First-principles data

Within r2SCAN, orthorhombic Fe14AlGe [Cmmm, no. 65] is found to have a D_calc of 7.66 g/cm3, a signed distance to the hull of all other phases (positive above) of 30 meV atom⁻¹, an atomization energy per atom of 4.60 eV/atom and a N(EF) of 0.53 per eV per atom.